{"compound": "Sr2CaAu4Ga3", "space_group": "P-4m2", "system": "neutral Ca_i, 30-atom cell, from the pure elements", "method": "r2SCAN+SOC", "remark": "doubtful: it includes the strain energy of another functional's geometry", "formation energy [eV]": 0.50}
{"compound": "Pd6InSb", "space_group": "P-6m2", "system": "neutral N_i, 24-atom cell, from the pure elements", "method": "OFR2", "remark": "doubtful: it includes the strain energy of another functional's geometry", "formation energy [eV]": 2.16}
{"compound": "FrAsH", "space_group": "C2/m", "system": "neutral F_i, 36-atom cell, from the pure elements", "method": "rSCAN", "remark": "doubtful: it includes the strain energy of another functional's geometry", "formation energy [eV]": -3.94}
{"compound": "BaMg4Ge3", "space_group": "P4/mmm", "system": "neutral Mg_Ge (8-fold site), 32-atom cell, from the pure elements", "method": "hybrid DFT (HSE06)", "remark": "doubtful: it includes the strain energy of another functional's geometry", "formation energy [eV]": 2.47}
{"compound": "Sc4AgAl3", "space_group": "Pmmm", "system": "neutral Al-on-Sc antisite (next to 4 Ag and 4 Al), 32-atom cell, from the pure elements", "method": "rMS-RPBEl", "remark": "doubtful: it includes the strain energy of another functional's geometry", "formation energy [eV]": 0.50}
{"compound": "BaSr2Zn", "space_group": "C2/m", "system": "neutral O_i, 32-atom cell, from the pure elements", "method": "SevenNet-l3i5 (machine-learned potential)", "formation energy [eV]": -4.74}
{"compound": "In7GaP8", "space_group": "Fmm2", "system": "neutral P-on-In antisite (site 1 of 3), 32-atom cell, from the pure elements", "method": "hybrid DFT (HSE06)", "formation energy [eV]": 2.89}
{"compound": "IrNiGe2Si2", "space_group": "R-3m", "system": "neutral V_Ir, 24-atom cell, from the pure elements", "method": "DFT (LDA)", "remark": "doubtful: it includes the strain energy of another functional's geometry", "formation energy [eV]": 1.73}
{"compound": "Bi3TeS2", "space_group": "P-3m1", "system": "neutral V_Bi (next to 6 S), 48-atom cell, from the pure elements", "method": "MS-B86bl", "remark": "doubtful: it includes the strain energy of another functional's geometry", "formation energy [eV]": 2.10}
{"compound": "Y6Si2SbTe3", "space_group": "P-1", "system": "neutral Si vacancy, 36-atom cell, from the pure elements", "method": "BEEF-vdW", "remark": "doubtful: it includes the strain energy of another functional's geometry", "formation energy [eV]": 2.53}
{"compound": "ordered Ga0.75Al0.25P0.375As0.625", "space_group": "Pm", "system": "neutral V_P (site 2 of 3), 32-atom cell, from the pure elements", "method": "DFT (r2SCAN)", "formation energy [eV]": 3.84}
{"compound": "IrCo2Ni3Si6", "space_group": "Pmm2", "system": "neutral Ir vacancy, 48-atom cell, from the pure elements", "method": "DFT (r2SCAN)", "formation energy [eV]": 1.67}